Calculations on a Bi atom occupying a Sn lattice site (6-fold site) in Ag1 In3 S8 Sn2 (R3m) (site fraction 1/4) with DFT-PBEsol yield a substitutional energy of -0.08 eV.
With DFT-r2SCAN, we obtain for a Cu atom occupying a Mg lattice site in Hf1 Mg2 Sc3 (P4/mmm) (site fraction 1/8) a substitutional energy of 0.25 eV.
With r2SCAN+D3(BJ), we obtain for a Hf atom occupying a Ca lattice site in Ba1 Ca1 In1 Zn1 (F-43m) (site fraction 1/8) (remark: doubtful) a substitutional energy of 1.45 eV.
Calculations on Nb substituting for Ti in ZrTiFe2 (P4/mmm) (1 in 8) with DFT-HSE06 yield a substitutional energy of 0.89 eV.
Calculations on a Cd atom occupying an In lattice site (site 2 of 3) in Hf6 In5 Sb1 (Cmmm) (site fraction 1/15) with DFT-PBEsol yield a substitutional energy of 0.34 eV.
Calculations on Bi substituting for Si (site 6 of 7) in Si7C3Ge4 (P1) (1 in 14) with r2SCAN+SOC (remark: doubtful: it includes the strain energy of another functional's geometry) yield a substitutional energy of 1.99 eV.
With r2SCAN+SOC, we obtain for a Ta atom occupying a Nb lattice site in Ir1 Nb2 Rh1 (P4/mmm) (site fraction 1/16) (remark: doubtful: it includes the strain energy of another functional's geometry) a substitutional energy of -0.14 eV.
With BEEF-vdW, we obtain for an Au atom occupying a Pd lattice site (13-fold site) in Ba1 Ca4 Pd5 (P4/mmm) (site fraction 1/20) (remark: doubtful: it includes the strain energy of another functional's geometry) a substitutional energy of -0.43 eV.
With GAM, we obtain for a Li atom occupying a Ge lattice site in orthorhombic copper germanium selenide (site fraction 1/5) (remark: doubtful: it includes the strain energy of another functional's geometry) a substitutional energy of -0.36 eV.
Calculations on a Cu atom occupying a Pt lattice site in Al6 Pt1 Sr1 (P4/mmm) (site fraction 1/4) with DFT-r2SCAN yield a substitutional energy of 2.47 eV.
Calculations on a Li atom occupying an Ir lattice site in Ir1 Mo3 (Pm-3n) (site fraction 1/8) with SOGGA (remark: doubtful) yield a substitutional energy of 1.63 eV.
With optB88-vdW, we obtain for a S atom occupying a Se lattice site (site 2 of 2) in In1 Se3 Y4 (I4/mmm) (site fraction 1/15) (remark: doubtful: it includes the strain energy of another functional's geometry) a substitutional energy of -0.60 eV.
With DFT-PBEsol, we obtain for a Mn atom occupying a Ru lattice site in Hf1 Ni1 Ru1 Sc1 (F-43m) (site fraction 1/8) a substitutional energy of 1.21 eV.
Calculations on Be substituting for Sn in rock-salt SnSe (Fm-3m) (1 in 27) with DFT-r2SCAN (remark: doubtful: the cells may differ in a second way, such as a distortion that only some of them made, so their differences needn't come from the stated change) yield a substitutional energy of -0.04 eV.
Calculations on a Pt atom occupying a Ni lattice site (site 1 of 2) in Cu1 Ge1 Ni6 (P-6m2) (site fraction 1/18) with MS-PBEl (remark: doubtful: it includes the strain energy of another functional's geometry) yield a substitutional energy of -0.20 eV.
Calculations on a Pt atom occupying an Ir lattice site in Al3 Ir1 (P42/mnm) (site fraction 1/8) with SevenNet-l3i5+D3(BJ) (machine-learned potential) yield a substitutional energy of -0.04 eV.